Simulation summary

Within GW (G0W0@r2SCAN), monoclinic Pb4Cd2TeSSe4 (C2, no. 5) (under biaxial strain of +1.6% in the (100) plane, other dimensions fixed) is found to have a calculated band gap of 0.94 eV. Within GGA-PBEsol, trigonal NaMgSbI6 (P312, no. 149) is found to have a lowest optical phonon frequency at Γ (imaginary shown as negative) of 24.53 1/cm, a relative permittivity εr (electronic contribution, averaged over directions) of 5.404, a long-wavelength refractive index n∞ averaged over polarisation directions of 2.325 and a refractive index difference ne − no of -0.191. rhombohedral IrCo4Pt2 (R3m, no. 160) was studied in r2SCAN meta-GGA, where its total magnetic moment per atom equals 1.25 μB/atom. Within GLLB-SC, tetragonal CaO2 (I4/mmm, no. 139) (P = 8 GPa) is found to have a calculated minimum direct band gap of 5.915 eV. SnPb3STe3 (P3m1) was studied in GGA-PBEsol, where its mass per unit volume equals 6.180 g/cm3, its average nearest-neighbor distance equals 3.019 angstrom, its cell parameter a equals 5.332 angstrom, its c-axis lattice parameter equals 12.61 angstrom and its average Pb-site bond length (4 nearest neighbors) equals 3.066 angstrom. Sc4ZrO (C2/c) (+1.5% uniaxial strain along [100]) was studied in r2SCAN meta-GGA, where its cell parameter a equals 14.55 angstrom, its b-axis lattice constant equals 5.675 angstrom, its c-axis lattice parameter equals 6.061 angstrom, its mass per unit volume equals 3.952 g/cm3, its average nearest-neighbor distance equals 2.398 angstrom and its minimum distance from Sc to its nearest neighbors equals 2.222 angstrom. triclinic C20H10N4S2 (P-1, no. 2) (P = 3 GPa) was studied in HSE06+D3(BJ), where its calculated band gap equals 0.96 eV. Mn2Rh3Bi (P-3m1) was studied in HSE06 hybrid DFT (remark: doubtful: it includes the strain energy of another functional's geometry), where its E_f equals -0.53 eV atom⁻¹.